Calculated properties

Compound, Space group, Theory, Result
CdInSbTe, "R3m, #160", r2SCAN, volume 35.3 Å³ per atom
Li₂PdIn, "F4̄3m, #216", PBEsol, density of states within about 0.2 eV of the Fermi level 0.371 states/eV per atom; mean Fermi velocity 8.840 10⁵ m/s; shear modulus (Hill average) 22.45 GPa; Young's modulus (Hill average) 60.70 GPa; elastic constant C11 78.72 GPa; elastic constant C12 62.92 GPa